{"formula": "OH-terminated SiO2(101) (α-cristobalite, single silanols, 4.9 OH nm⁻²)", "case": "etch step (*O)3SiCl + HF(g) + H2O(g) → (*O)2SiClF + *OH + H2O(g) (HF breaking the Si-O back bond, with H2O as the proton's relay), simulation box with 1.63 nm² in-plane area", "xc": "transition-state theory on HSE06-D3(BJ)//r2SCAN+rVV10", "remark": "r2SCAN+rVV10 missed its lab check on barriers; a higher saddle may lie on the way; a lower path may exist", "log10 of the rate constant of crossing the barrier in s⁻¹ (from the adsorbed state, 25 °C)": -17.5, "log10 of the rate constant of crossing the barrier in s⁻¹ (from the adsorbed state, 250 °C)": -4.9, "log10 of the rate constant of crossing the barrier in s⁻¹ (from the adsorbed state, 600 °C)": 1.7}
{"formula": "InGaZnO4", "sg": "No. 10", "case": "Se_O center, Ga and Zn ordered in rows, charge +1, spin 1/2, on the O site with 2 Ga and 2 Zn at a mean 2.03 Å, about Cs symmetry, nucleus: Se with 2 Ga at 2.33 Å and 2 Zn at 2.35 to 2.51 Å, part of the defect and with the most spin", "xc": "r2SCAN on HSE06 geometries", "remark": "this charge is never the stable one; the isotropic part lacks core polarization; in a test radical the isotropic part was over 25% off the all-electron value", "isotropic ⁷⁷Se hyperfine coupling a [MHz]": 127, "axial ⁷⁷Se hyperfine coupling b (A∥ = a + 2b) [MHz]": 297}